First-principles data

Crystal, Space group, System, Theory, Remark, Result
sinoite (disilicon dinitride oxide), -, "cobalt substituting for silicon, charge -1, spin 2, about C1 symmetry, nucleus: Co with 1 O at 1.79 Å and 3 N at 1.88 Å, part of the defect and with the most spin", HSE, not checked against measurements, cobalt-59 electric quadrupole coupling constant eQV_zz/h 178 MHz; asymmetry parameter η 0.79
anatase titanium dioxide, "I41/amd, tetragonal", "cobalt substituting for titanium, charge 0, spin 1/2, about C2v symmetry, nucleus: Co with 6 O at 1.77 to 1.92 Å, part of the defect and with the most spin", DD-PBE0 on HSE06 geometries, "not checked against measurements; a lower, rearranged state exists", cobalt-59 electric quadrupole coupling constant eQV_zz/h -142 MHz